We ran WC on ordered PdSe₀.₇₅S₁.₂₅ (R3, #146) (remark: doubtful: it includes the strain energy of another functional's geometry) and found that its mixing energy relative to PdSe₂ and PdS₂ in the Pa3̄ structure is 17.26 meV atom⁻¹.
When Pd4Se5S3 (R3) is calculated with DFT-PBE (remark: doubtful: the cell and its end members may not have kept one structure), the mixing energy relative to PdSe₂ and PdS₂ in the Pa3̄ structure is 16.82 meV atom⁻¹.